1. orthorhombic Hf2Sb3Te in Pnnm, (310) face: r2SCAN+rVV10 surface energy γ 0.9 J/m^2
2. monoclinic W2InAgO8 in P2/c: HSE06 low-frequency dielectric constant 14
3. Zn3TeS2 in Fdd2: r2SCAN's bands fitted to HSE06's (with spin-orbit coupling) Eg of the adopted band structure in HSE06 with spin-orbit interaction 2.50 eV
4. Sc4Zn in I4/mmm: r²SCAN volumetric mass density 3.59 g/cm³, energy above the lowest-energy combination of other phases 56 meV atom⁻¹, cohesive energy of the solid 3.64 eV per atom, density of states at the Fermi level 0.83 per eV per atom
5. orthorhombic TiK2TeS2 in Cmcm, (311) face: r2SCAN+rVV10 surface energy γ 0.3 J/m^2
6. orthorhombic Sc3Sb2Se in Immm: r²SCAN root-mean-square Fermi speed ⟨v_F²⟩^(1/2) 5.82 10⁵ m/s, plasma frequency along the a axis 3.56 eV, plasma energy along the b direction 3.81 eV, ωp,c 3.53 eV
7. triclinic Hf3CeO8 in P-1: HSE06, with r2SCAN's spin-orbit correction computed photodiode Eg 3.83 eV
8. hexagonal SnZr2N in P6_3/mmc: isotropic Eliashberg theory in r2SCAN isotropic Eliashberg Tc (r2SCAN) 2.2 K